## Cu$_{2}$LaSiP in I4mm
DFT-r2SCAN results
lightness (L*): 74
a*: 1
b* (CIELAB color): -3
C* (CIELAB color): 3

## L12 PbPt$_{3}$
DFT-r2SCAN results
lightness (L*): 85
a*: -7
b* (CIELAB color): 2
C* (CIELAB color): 7

## Ru$_{10}$Er$_{10}$C$_{19}$ in Cm
DFT-r2SCAN results
lightness (L*): 71
a*: 0.00
b* (CIELAB color): -1
C* (CIELAB color): 1

## ReDy$_{2}$B$_{6}$ in Pbam
DFT-r2SCAN results
lightness (L*): 70
a*: -1
b* (CIELAB color): 0.00
C* (CIELAB color): 1

## Sc4SnSiC2 in P-6m2
DFT-r2SCAN results
lightness (L*): 79
a*: -2
b* (CIELAB color): 9
C* (CIELAB color): 9

## Al$_{5}$RhCr in P4/mmm
DFT-r2SCAN results
lightness (L*): 77
a*: -1
b* (CIELAB color): 4
C* (CIELAB color): 4

## SnCu$_{4}$Ti in F$\bar{4}$3m
DFT-r2SCAN results
lightness (L*): 84
a*: 2
b* (CIELAB color): 3
C* (CIELAB color): 4

## YZr4Zn5 in P4/mmm
DFT-r2SCAN results
lightness (L*): 79
a*: -2
b* (CIELAB color): 3
C* (CIELAB color): 4

## GaNi$_{6}$Ge in P4/mmm
DFT-r2SCAN results
lightness (L*): 87
a*: -3
b* (CIELAB color): 6
C* (CIELAB color): 7

## Zn$_{4}$Au$_{3}$Ir in P4/mmm
DFT-r2SCAN results
lightness (L*): 86
a*: 1
b* (CIELAB color): 9
C* (CIELAB color): 9

## IrRuFeNb in Pmmm
DFT-r2SCAN results
lightness (L*): 82
a*: -1
b* (CIELAB color): 0.00
C* (CIELAB color): 1

## BiIn$_{2}$Sb in P$\bar{4}$m2
r²SCAN+rVV10 results
lightness (L*): 69
a*: 2
b* (CIELAB color): 3
C* (CIELAB color): 4

## Pd6PtBi2 in C2/m
DFT-r2SCAN results
lightness (L*): 81
a*: 1
b* (CIELAB color): 3
C* (CIELAB color): 4

## rock-salt TiC in Fm$\bar{3}$m
DFT-r2SCAN results
lightness (L*): 74
a*: 2
b* (CIELAB color): -1
C* (CIELAB color): 2

## Pd$_{4}$CuSe$_{8}$ in F$\bar{4}$3m
DFT-r2SCAN results
lightness (L*): 79
a*: -3
b* (CIELAB color): 1
C* (CIELAB color): 3

## Sc4TeSe2 in Cmcm
DFT-r2SCAN results
lightness (L*): 76
a*: -2
b* (CIELAB color): 15
C* (CIELAB color): 15